Simulation summary

With r2SCAN meta-GGA, we obtain for NbPd5Ag2 (I4/mmm) a volumetric mass density of 11.11 g/cm³, an energy relative to the most stable decomposition products of 1 meV atom⁻¹, an E_coh of 4.35 eV/atom and a total density of states (TDOS) at EF of 0.33 per eV per atom.